Computed values

Within PET-OMat-S (machine-learned potential), ReAg (Cmmm) is found to have an energy of formation of 0.69 eV per atom.